First-principles data

| Compound | Space group | Theory | Average volume per atom [A^3/atom] |
|---|---|---|---|
| ordered Si0.5Ge0.5 | R3, No. 146 | optB88-vdW | 20.1 |